First-principles data

At the DFT (PBEsol) level, BaSnN2C2S2Cl2 [Pm] (+0.8% biaxial strain in the (001) plane) shows a longest distance from Sn to its first shell of neighbours of 2.966 Å and a strain normal to the (001) plane of -1.180 %.
At the DFT (PBEsol) level, AgCuO [Cmme] (uniaxial strain ∥ [001]: +2%) shows a lattice constant a of 5.913 Å, a density of 7.045 g/cm³, a mean distance to the nearest neighbour of 1.906 Å, a shortest distance from Cu to its first shell of neighbours of 1.809 Å, a longest distance from Cu to its first shell of neighbours of 1.809 Å and a mean transverse strain of -0.695 %.
At the GLLB-SC level, Sn3SiGe5C9 [P31m] (-1% biaxial strain in the (0001) plane) shows a calculated band gap of 2.05 eV.
At the DFT (PBEsol) level, a nanosheet of ordered GeS1.25Se0.75 (remark: doubtful) shows a work function of 5.62 eV.
According to DFT-LDA, B2 AlSc has a volume of 18.1 Å³ per atom.
At the DFT (PBEsol) level, CaHg2Sb2 [I4/mmm] (under 2 GPa pressure) (remark: doubtful) shows a volume of 26.2 Å³ per atom.
At the DFT (PBEsol) level, a sheet of ZrPtS2Se2 (+3% uniaxial strain along a shortest lattice vector) shows a calculated band gap of 0.61 eV.
At the DFT-LDA level, ordered Ta0.5Nb0.5N [Pmm2] shows a bulk modulus of 367 GPa.